DFT results

According to HSE06, C on Ga's site with added H near the interface of Si3N4 on the polar faces of GaN (3.7 Å deep in GaN, interface 1, Ga-face (0001) GaN/Si₃N₄) (remark: one site in one model; the passivant doesn't stay bonded at the defect; not checked against measurements) has an E_pass (vs. H₂ molecules, EF at GaN midgap, exothermic if negative) of -1.27 eV.